According to r2SCAN+rVV10, HNEtMe adsorbed on α-quartz SiO2(0001) with 9.7 geminal silanols per nm² (molecular adsorbate, areal density 0.70 nm⁻²) (remark: at best metastable, as a reacted form is lower in r2SCAN+rVV10) has a shortest H···N hydrogen-bond distance (surface O-H donor) of 1.49 Å and a largest-magnitude change in C-N bond length on adsorption (signed) of 0.019 Å.